Simulation summary

When the RuH<sub>2</sub>(PF<sub>3</sub>)<sub>2</sub> adsorbate on the Al/Ru-terminated RuAl(110) facet is calculated with rev-vdW-DF2 (remark: a bond is so stretched that an adsorbate may be little more than its pieces; a ligand is bound by another atom than usual), the longest Ru-H bond length within the adsorbate is 1.85 Å.